Calculated properties

Q: What does ωB97M-V with measured sublimation enthalpies give for the molybdenum film growth reaction MoBr₄(g) + 2 CH₃CH(CH₃)OH(g) → Mo(s) + 2 CH₃C(CH₃)O(g) + 4 HBr(g) (remark: this method missed its lab check)?
A: The reaction enthalpy at 298 K is 0.90 eV.